formula  symmetry  case  functional  remark  result
tetragonal Ta4W  I4/m  -  LDA  -  near-Fermi-level density of states (DOS, window half-width ≈ 0.2 eV) 1.040 states/eV per atom
orthorhombic In2Te  Fmm2  -  LDA  -  near-Fermi-level density of states (DOS, window half-width ≈ 0.2 eV) 0.361 states/eV per atom; avg. Fermi velocity v_F 7.719 10⁵ m/s
cubic Fe3Mo  Pm-3n  -  r²SCAN  doubtful  near-Fermi-level density of states (DOS, window half-width ≈ 0.2 eV) 0.249 states/eV per atom; spin polarization around the Fermi energy -60.21 %; Hill shear modulus 92.72 GPa; Young's modulus E in the Hill approximation 240.7 GPa; elastic tensor component C11 425.9 GPa; elastic tensor component C12 85.29 GPa
tetragonal GdMnSi  P4/nmm  (100)-plane biaxial strain: -1%  r2SCAN+SOC  -  near-Fermi-level density of states (DOS, window half-width ≈ 0.2 eV) 0.602 states/eV per atom; maximum local spin moment 6.905 μ_B; maximum on-site orbital magnetic moment (absolute value) 0.017 μ_B
tetragonal Pr2Fe2O3Se2  I4/mmm  (001)-plane biaxial strain: -1.5%  r²SCAN  -  near-Fermi-level density of states (DOS, window half-width ≈ 0.2 eV) 0.405 states/eV per atom; spin polarization around the Fermi energy -15.89 %; maximum local spin moment 3.515 μ_B; E_strain 5.004 meV/atom; mean in-plane stress σ_∥ (positive = tensile) -3.143 GPa
HfWS3Se  R3m  -  r²SCAN  -  near-Fermi-level density of states (DOS, window half-width ≈ 0.2 eV) 0.238 states/eV per atom
trigonal CaZn2Bi2  P-3m1  -  r²SCAN  -  near-Fermi-level density of states (DOS, window half-width ≈ 0.2 eV) 0.042 states/eV per atom
Hf2TiW3C2  P3m1  +0.75% biaxial strain in the (0001) plane  SCAN+rVV10  -  near-Fermi-level density of states (DOS, window half-width ≈ 0.2 eV) 0.896 states/eV per atom
tetragonal SrMg2Hg2  I4/mmm  -  GGA-PBEsol  -  near-Fermi-level density of states (DOS, window half-width ≈ 0.2 eV) 0.538 states/eV per atom
orthorhombic MgWMn2B4  Pmmm  in the MgCrMn2B4 lattice  WC  -  near-Fermi-level density of states (DOS, window half-width ≈ 0.2 eV) 0.446 states/eV per atom
orthorhombic ScPt2Sn  Cmcm  in the ScPt2Ge lattice  GGA-PBEsol  -  near-Fermi-level density of states (DOS, window half-width ≈ 0.2 eV) 0.259 states/eV per atom
rhombohedral MgVCl6  R-3  -  GGA-PBEsol  -  near-Fermi-level density of states (DOS, window half-width ≈ 0.2 eV) 0.661 states/eV per atom; spin polarization around the Fermi energy 100 %; maximum local spin moment 1.069 μ_B
trigonal Ag2CeN2  P-3m1  (0001)-plane biaxial strain: -2.4%  r2SCAN-L  -  near-Fermi-level density of states (DOS, window half-width ≈ 0.2 eV) 0.291 states/eV per atom; E_strain 10.42 meV/atom; mean in-plane stress σ_∥ (positive = tensile) -4.329 GPa
orthorhombic Mg3In2Pb3  Immm  -  rSCAN  -  near-Fermi-level density of states (DOS, window half-width ≈ 0.2 eV) 0.409 states/eV per atom
orthorhombic Ag5Pd3Al  Imm2  (010)-plane biaxial strain: +1.2%  r²SCAN  -  near-Fermi-level density of states (DOS, window half-width ≈ 0.2 eV) 0.283 states/eV per atom; E_strain 2.339 meV/atom; mean in-plane stress σ_∥ (positive = tensile) 2.019 GPa
tetragonal Al5SiS4  I4/m  pressurized to 12 GPa  MGGAC  -  near-Fermi-level density of states (DOS, window half-width ≈ 0.2 eV) 0.241 states/eV per atom
orthorhombic RuPtCu2Al2  Fmm2  in the RuCoCu2Al2 lattice  HSE  -  near-Fermi-level density of states (DOS, window half-width ≈ 0.2 eV) 0.546 states/eV per atom
tetragonal Pd4Si  P4/nmm  -  r²SCAN  -  near-Fermi-level density of states (DOS, window half-width ≈ 0.2 eV) 0.360 states/eV per atom
monoclinic ordered Ti0.5Zr0.5SSe  C2/m  -  BEEF-vdW  -  near-Fermi-level density of states (DOS, window half-width ≈ 0.2 eV) 0.102 states/eV per atom
cubic NbRu2Zn  Fm-3m  -  HSE12  -  near-Fermi-level density of states (DOS, window half-width ≈ 0.2 eV) 0.509 states/eV per atom; avg. Fermi velocity v_F 5.791 10⁵ m/s
RhGe  Pnma  -  AM05  -  near-Fermi-level density of states (DOS, window half-width ≈ 0.2 eV) 0.418 states/eV per atom
HfZrSe6  Pm  on the lattice of HfZrS6  r2SCAN+D3(BJ)  -  near-Fermi-level density of states (DOS, window half-width ≈ 0.2 eV) 0.169 states/eV per atom
trigonal Pt2Al3  P-3m1  uniaxial [11-20] strain of +1%  BLYP  -  near-Fermi-level density of states (DOS, window half-width ≈ 0.2 eV) 0.175 states/eV per atom
α-Ti2O3  -  [1-100] axis strained by +3%, remaining dimensions unchanged  SOGGA11  -  near-Fermi-level density of states (DOS, window half-width ≈ 0.2 eV) 0.534 states/eV per atom
trigonal SrReTeO6  P312  -  LDA+U  -  near-Fermi-level density of states (DOS, window half-width ≈ 0.2 eV) 0.483 states/eV per atom; spin polarization around the Fermi energy 73.55 %; maximum local spin moment 0.807 μ_B
tetragonal Ti8Ir  I4/mmm  pressurized to 4 GPa  MS0  -  near-Fermi-level density of states (DOS, window half-width ≈ 0.2 eV) 1.630 states/eV per atom
orthorhombic Mg4Sn3  Immm  pressurized to 1.5 GPa  r²SCAN  -  near-Fermi-level density of states (DOS, window half-width ≈ 0.2 eV) 0.364 states/eV per atom
tetragonal MoRu8  I4/mmm  -  GGA-PBEsol  -  near-Fermi-level density of states (DOS, window half-width ≈ 0.2 eV) 1.073 states/eV per atom
trigonal Ti2Mn4Al3  P-3m1  -  vdW-DF-C09  -  near-Fermi-level density of states (DOS, window half-width ≈ 0.2 eV) 0.589 states/eV per atom; spin polarization around the Fermi energy -84.76 %; maximum local spin moment 1.397 μ_B
WNi3  P63/mmc  -  WC+SOC  -  near-Fermi-level density of states (DOS, window half-width ≈ 0.2 eV) 0.900 states/eV per atom
hexagonal MoP  P-6m2  sheared by +1.2% between the [11-20] and [0001] axes  r²SCAN  -  near-Fermi-level density of states (DOS, window half-width ≈ 0.2 eV) 0.376 states/eV per atom; avg. Fermi velocity v_F 6.349 10⁵ m/s; E_strain 1.144 meV/atom; shear component of the stress tensor 2.114 GPa
rhombohedral Hf3Ru4Al  R-3m  -  r²SCAN  -  near-Fermi-level density of states (DOS, window half-width ≈ 0.2 eV) 0.396 states/eV per atom; Hill shear modulus 102.7 GPa; Young's modulus E in the Hill approximation 265.2 GPa; elastic tensor component C11 341.4 GPa; elastic tensor component C12 134.9 GPa; elastic tensor component C13 155.6 GPa